DFT results

Task: estimate the PBEsol+SOC result for the (110) surface of tetragonal RhNi4 [I4/m] (thickness t = 4.0 Å).
Answer: magnetic moment 0.8 μB/atom

Q: What does PBEsol give for a neutral Hf vacancy (11-fold site) in Hf5Sb3 [Fmmm] (32-atom cell)?
A: The density of states within about 0.4 eV of the Fermi level is 0.561 states/eV per atom.

Task: estimate the r2SCAN result for a (100) film of Mg3Si2 (about 8 Å thick).
Answer: work function 3.8 eV

Q: What does PBEsol give for a neutral Ge vacancy (site 5 of 8) in Ge4Si [Cm] (50-atom cell, Ge-rich)?
A: The formation energy is 2.7 eV.